crystal	case	method	remark	initial-state O 1s binding energy relative to the average for oxygen in the defect-free film [eV]	initial-state ΔBE(O 1s) vs. the same atom without the defect [eV]
amorphous InGaZnO4 generated with a cooling rate of 270 K/ps	O atom (bonded to 3 In and 1 Zn; 3.75 Å from the defect) at interstitial H (charge -1; as a hydroxyl; nearest metals Zn at 2.6 Å, Zn at 2.7 Å, Zn at 2.8 Å, In at 2.9 Å and In at 3.3 Å)	r2SCAN meta-GGA	not checked against measurements; a learned potential made the glass; metals trap two of the electrons, and in HSE06 such forms are almost never as stable as charge +1; includes a lasting rearrangement of the glass; without the cell's charged background, about 0.2 eV higher per unit of positive charge; with the core hole its sign may differ	-0.19	-0.02